DFT results

Within SevenNet-0 (machine-learned potential), a (11-20) slab of hexagonal potassium dichloroiodate (KICl2) in P63/mmc (d_slab = 10.0 Å) is found to have a surface energy σ of 0.08 J/m^2.
tetragonal LaPtPdAl2(100) in P4/nmm (d_slab = 4.4 Å) was studied in optB88-vdW, where its vacuum work function equals 3.02 eV.